Computed values

## LiAsSe2 (P1)
r²SCAN results
nearest neighbours (As–Se): 2.36 Å
nearest neighbours (Li–Se): 2.61 Å

## ZrTiO4 (P1)
r²SCAN results
distance to the next valence band: 0.08 eV